formula  symmetry  case  method  remark  result
Si  Fd-3m, cubic  substitutional As on the Si site at the core of a vacancy-type Frank partial, Burgers vector 1/3⟨111⟩, line along ⟨110⟩, fault plane (111), core structure: 5/7 ring, with every atom fourfold, one defect per 15.4 Å of line  HSE06 on r²SCAN geometries  not checked against measurements  thermodynamically stable defect charge state at the core, midgap Fermi level 1 e; lowest-formation-energy charge state in the bulk crystal, EF at midgap 1 e
bare MgO(100)  -  etch step CF4(g) → CF3 (on 1 Mg and 1 O) + F (on 1 Mg), with the surface's Mg-O parted (CF4 breaking its C-F bond), 1.41 nm² cell  r²SCAN+rVV10  charges from the smooth valence density  net Bader charge on the Mg atom involved in the reaction at the transition state 1.68 e; net Bader charge on the O atom involved in the reaction at the transition state -1.36 e; net Bader charge on the C atom involved in the reaction at the transition state 2.11 e; net Bader charge on the F atom involved in the reaction at the transition state -0.61 e